Calculated properties

HfVO₄ [Cmmm], (010) slab, 10.0 Å film by PBE -> density of states within about 0.2 eV of the Fermi level 0.347 states/eV per atom, largest spin moment on one atom 1.309 μB
Al₆P₄SbAs [Cm] by r²SCAN (remark: doubtful: it includes the strain energy of another functional's geometry) -> energy of mixing from Al3P2As and Al3P2Sb in the Imm2 structure 6.427 meV/atom
AlCu [P4/mmm] by PBE -> resistivity times mean free path, ρλ (along c) 6.528 10⁻¹⁶ Ω m²
YScSi₂O₇ [C2] by PBEsol -> calculated band gap 4.72 eV
cubic ZnS, (110) slab, 5.8 Å film by r²SCAN (remark: doubtful: it includes the strain energy of another functional's geometry) -> surface energy 0.58 J/m2
BaSrHf2O6 [Cmmm], Fe substituting for Hf, 12.5% Fe by r²SCAN (remark: doubtful) -> lattice constant a 8.163 Å, lattice constant b 8.259 Å, lattice constant c 4.140 Å, mean distance from the doped site to its 6 nearest neighbours 1.984 Å, change in volume per atom -1.861 %
BiTiO₃ [R-3c] by PBE -> volume 12.5 Å³/atom
ordered Sc₀.₅Ga₀.₅N [P3m1], (11-20) slab, 10.2 Å film by LDA -> electron affinity 2.83 eV
α-SnO, atomically thin sheet, 2 layers by PBE+D3(BJ) -> cleavage energy 0.57 J/m2
brookite TiO₂ [Pbca], (010) slab, 9.2 Å film by r²SCAN -> electron affinity 5.25 eV [measured: TiO2 (rutile, P42/mnm): electron affinity = 4 eV]
KZnBi [P4/nmm], neutral zinc vacancy, 24-atom cell by HSE06 -> calculated gap between filled and empty levels 0.000 eV
SrCa₅ [C2/m], (100) slab, 6.5 Å film by PBE -> surface energy 0.42 J/m2
Ga5AlAs4Sb2 [P1], neutral Ga vacancy (site 4 of 5), 24-atom cell, from the pure elements by LDA (remark: doubtful) -> formation energy 3.01 eV
FeNiB2 [Amm2], neutral B vacancy (site 2 of 2), 24-atom cell by r²SCAN -> density of states within about 0.4 eV of the Fermi level 0.398 states/eV per atom, spin polarisation near the Fermi level -10.54 %, net spin moment of the cell 8.901 μB, largest spin moment on one atom 1.928 μB
MnFeNi₂ [I-4m2] by PET-OMat-S (machine-learned potential) -> shear modulus (Hill average) 91.56 GPa, Young's modulus (Hill average) 173.0 GPa, elastic constant C11 144.6 GPa, elastic constant C12 49.89 GPa, elastic constant C13 4.64 GPa, elastic constant C33 88.85 GPa
AlTaO4 [Cmmm], W substituting for Ta, 1 in 4 by AM05 (remark: doubtful: it includes the strain energy of another functional's geometry) -> substitution energy 2.86 eV